* Ca₃Au₂Si₂ (calcium gold silicide) (Imm2, no. 44): r²SCAN calculated band gap 0.00 eV
* Hf-Bi compound Hf₂Bi (P4/nmm, no. 129): r²SCAN+rVV10 calculated band gap 0.00 eV
* Ba-Y-Ga compound BaY₄Ga₅ (Cmcm, no. 63): GGA-PBE calculated band gap 0.00 eV
* MgPdF₆ (magnesium palladium fluoride) (R3̄, no. 148): an optimally tuned hybrid with spin-orbit coupling calculated band gap 6.57 eV
* Mg₂AlTaO₆ (magnesium aluminum tantalum oxide) (R3, no. 146): r²SCAN calculated band gap 4.97 eV
* TbNi4Si (Cmmm): r²SCAN (remark: 4f levels left out) calculated band gap 0.00 eV
* Sr₃GaP₃ (strontium gallium phosphide) (Cmce, no. 64): HSE calculated band gap 1.40 eV
* CeCu₂O₃ (cerium copper oxide) (P6₃cm, no. 185): HSE calculated band gap 2.18 eV